* Cu3AsTe2Se2 (C2), +3% uniaxial strain along [001]: r2SCAN first-shell As bond distance (max.) 2.674 Å, strain averaged over the two transverse directions -1.126 %
* IrAsTe (Pmn21), biaxial ε_∥ = +1%, (100) plane: r2SCAN first-shell As bond distance (max.) 2.690 Å, (100) out-of-plane strain -0.665 %
* CsZnAs (C2/m), under an applied pressure of 4 GPa: r2SCAN first-shell As bond distance (max.) 2.551 Å, relative volume change -14.02 %
* AsNS2F6 (C2/m), at 1 GPa: r²SCAN+D3(BJ) first-shell As bond distance (max.) 1.741 Å, relative volume change -4.870 %
* AsSBr (P-1), under an applied pressure of 4 GPa: rVV10 first-shell As bond distance (max.) 2.874 Å, relative volume change -10.97 %
* AsF4 (P1), at 1.5 GPa: rVV10 first-shell As bond distance (max.) 2.035 Å, relative volume change -8.607 %
* In4PAsSb2 (Pmm2), biaxial ε_∥ = +0.5%, (001) plane: r2SCAN first-shell As bond distance (max.) 2.676 Å, (001) out-of-plane strain -0.542 %
* Al3PAsSb (C2221), under an applied pressure of 4.5 GPa: r2SCAN first-shell As bond distance (max.) 2.441 Å, relative volume change -5.385 %